Simulation summary

| crystal | space group | case | theory | remark | result |
|---|---|---|---|---|---|
| trigonal AgAuF₆ | P312 | - | r²SCAN | signs depend on the cell's orientation | nonlinear optical coefficient d22 -401 pm/V |
| SrZr(AsO4)2 | C2/m | - | r²SCAN | - | cell volume per atom 15.0 Å^3/atom |
| laitakarite (Bi₄Se₃) | R3̄m | - | r2SCAN + SOC | The undoped crystal's own electrons and holes change the coefficient by 10 μV/K or more up to 10²⁰ per cm³ at 300 K, up to 10²⁰ at 600 K and up to 10²¹ at 900 K, and the second set's often at heavier doping and lower temperature too. Those values, of which some even have their sign reversed, hang on the overlap, and on giving electrons and holes the same relaxation time. r2SCAN can close a real gap. HSE06 gives these bands no gap | thermoelectric power of the undoped crystal at 300 K -49 μV/K; thermoelectric power of the undoped crystal at 600 K -75 μV/K; thermoelectric power of the undoped crystal at 900 K -75 μV/K |
| titanite-type CaSi₂O₅ | C2/c | calculated at 600 K | r²SCAN | - | κL along a in a single 100 nm grain 4.3 W/(m·K); κL ∥ b (within one 100 nm grain) 4.7 W/(m·K); lattice contribution to the thermal conductivity along c within one grain of size 100 nm 5.0 W/(m·K) |
| tetragonal Cu₂InAlS₄ | I4̄2m | conduction electrons | HSE06 + SOC | - | Seebeck coefficient at 900 K and a carrier concentration of 1e+18 cm⁻³ -453 μV/K; Seebeck coefficient at 900 K and a carrier concentration of 1e+19 cm⁻³ -260 μV/K; Seebeck coefficient at 900 K and a carrier concentration of 1e+20 cm⁻³ -107 μV/K |
| tetragonal Sr₃Ge₂O₇ | I4/mmm | calculated at 600 K | r²SCAN | - | cubic anharmonic force as a percentage of the harmonic force at classical thermal displacements 19; four-phonon percentage of the total scattering rate of heat-carrying phonons 11; wave-like tunneling share of κL in percent 18 |
| trigonal Zn₂GeF₆ | P3̄1m | valence-band holes | HSE06 + SOC | - | Seebeck coefficient at 900 K and a carrier concentration of 1e+18 cm⁻³ 724 μV/K; Seebeck coefficient at 900 K and a carrier concentration of 1e+19 cm⁻³ 526 μV/K; Seebeck coefficient at 900 K and a carrier concentration of 1e+20 cm⁻³ 331 μV/K; Seebeck coefficient at 900 K and a carrier concentration of 1e+21 cm⁻³ 156 μV/K |
| Na₂SO₄-V | - | valence-band holes | r2SCAN + SOC | The holes are so heavy that they may hop rather than move in bands, which the calculation assumes | (S²σ/τ)_max at T = 300 K 14 ×10¹⁰ W/(m K² s); (S²σ/τ)_max at T = 600 K 15 ×10¹⁰ W/(m K² s); (S²σ/τ)_max at T = 900 K 15 ×10¹⁰ W/(m K² s) |
| YGaSi | Imma | - | r²SCAN | - | rms vibrational amplitude of Si in the a direction at 298 K 0.081 Å; r.m.s. amplitude of vibration of silicon parallel to the b axis at 298 K 0.093 Å; square root of the c-axis mean-square displacement (MSD) of Si at 298 K 0.072 Å |
| rhombohedral Zn₅TeSe₄ | R3m | - | r²SCAN | signs depend on the cell's orientation | electronic part of the linear electro-optic coefficient r33 -3.14 pm/V; electronic part of the linear electro-optic coefficient r22 2.05 pm/V; electronic part of the linear electro-optic coefficient r13 1.33 pm/V; electronic part of the linear electro-optic coefficient r51 1.33 pm/V |
| orthorhombic Ag₂SnTe₂S | Cmc2₁ | conduction electrons | HSE06 + SOC | - | peak τ-scaled power factor σS²/τ at 300 K under the constraint abs(S) ≥ 100 μV K⁻¹ 1.2 ×10¹⁰ W/(m K² s); peak τ-scaled power factor σS²/τ at 600 K under the constraint abs(S) ≥ 100 μV K⁻¹ 3.4 ×10¹⁰ W/(m K² s) |
| InAl4Sb5 | Imm2 | at 600 K | r2SCAN+rVV10 | - | phonon frequency at which cumulative κ_lat reaches 50% of the total 33 cm^-1; phonon frequency at which cumulative κ_lat reaches 90% of the total 91 cm^-1 |
| tetragonal SrCu₂(BO₃)₂ | I4̄2m | - | r²SCAN | - | root-mean-square displacement of Sr along one axis at 298 K 0.094 Å; root-mean-square displacement of Cu along one axis at 298 K 0.106 Å; root-mean-square displacement of B along one axis at 298 K 0.095 Å; root-mean-square displacement of O along one axis at 298 K 0.120 Å |
| CsPrS2 | R-3m | at 300 K | r2SCAN+rVV10 | - | lattice thermal conductivity (kL) 3.4 W/(m·K); lattice thermal conductivity κ_pure of isotopically pure material 3.4 W/(m·K); lattice thermal conductivity of a polycrystal with 100 nm grains 2.4 W/(m·K); thermal diffusivity α (lattice only) 2.7 mm²/s; isochoric volumetric heat capacity 1.25 MJ/(m³ K); heat-capacity-weighted mean anharmonic linewidth relative to frequency (%) 1.7 |
| triclinic Ag₃SbF₁₂ | P1̄ | - | PBEsol+U | without LO-TO splitting | highest optical phonon frequency at Γ 653 cm^-1 |
| monoclinic Pt₆Si₅ | P2₁/m | calculated at 300 K | r²SCAN | - | cubic anharmonic force as a percentage of the harmonic force at classical thermal displacements 18; four-phonon percentage of the total scattering rate of heat-carrying phonons 9; wave-like tunneling share of κL in percent 12 |